First-principles data

Q: What does r²SCAN give for Fe on Ga's site with added H near the interface of amorphous SiO2 on amorphous InGaZnO4 (2.6 Å into the amorphous InGaZnO4 from interface 1) (remark: one site in one model; includes a wider rearrangement of the stack; not checked against measurements)?
A: The H dissociation energy to interstitial H 6.0 Å into a-InGaZnO4, E_F at the VBM of a-InGaZnO4 is 0.08 eV.